DFT results

the gas-phase oxidative addition Pt(CH3)2(CO)2 + H2 → PtH2(CH3)2(CO)2; ωB97M-V//ωB97X-D3(BJ) (remark: this method missed its lab check on transition metals' reaction enthalpies); enthalpy change from reactants to products at 298 K: 65.3 kJ/mol; free enthalpy of reaction Δ_rG at 100 °C and 1 bar: 108.1 kJ/mol; free enthalpy of reaction Δ_rG at 200 °C and 1 bar: 120.3 kJ/mol; free enthalpy of reaction Δ_rG at 300 °C and 1 bar: 132.7 kJ/mol; free enthalpy of reaction Δ_rG at 400 °C and 1 bar: 145.1 kJ/mol
the gas-phase reaction Al(iPr-amd)I2 → Al(CH3)I2 + CH3CH(CH3)NC(CH3)NCHCH3, iPr-amd: N,N'-diisopropylacetamidinate; r²SCAN+rVV10//PBE0-D3(BJ) (remark: not checked against measurements); molar enthalpy of reaction at 298 K: 292.5 kJ/mol
gas-phase reaction POF3 → PF2O + F; RPBE//PBE0-D3(BJ) (remark: not checked against measurements); molar enthalpy of reaction at 298 K: 536.3 kJ/mol
gas-phase ligand exchange between NbF5 and Si2H6 to form NbHF4 and SiH3SiH2F; r²SCAN-D4//ωB97X-D3(BJ) (remark: not checked against measurements); enthalpy change from reactants to products at 298 K: 56.8 kJ/mol
gas-phase reaction BH2Br → BH2 + Br; optB88-vdW//PBE0-D3(BJ) (remark: not checked against measurements); molar enthalpy of reaction at 298 K: 436.9 kJ/mol
gas-phase reaction TaCl4 → TaCl3 + Cl; r²SCAN-D4//PBE0-D3(BJ) (remark: a ground state's spin is unsure); molar enthalpy of reaction at 298 K: 433.8 kJ/mol
gas-phase reaction WF5 + SiH4 → WHF4 + SiH3F; ωB97M-V//PBE0-D3(BJ) (remark: not checked against measurements); reaction enthalpy change, ΔH_rxn (298 K): -28.7 kJ/mol; Gibbs free energy of reaction at 298 K and 1 bar: -31 kJ/mol; Gibbs free energy of reaction at 500 K and 1 bar: -34 kJ/mol; Gibbs free energy of reaction at 700 K and 1 bar: -37 kJ/mol
gas-phase reaction GaH2Cl → GaH + HCl; ωB97M(2)//PBE0-D3(BJ) (remark: not checked against measurements); reaction enthalpy change, ΔH_rxn (298 K): 184.1 kJ/mol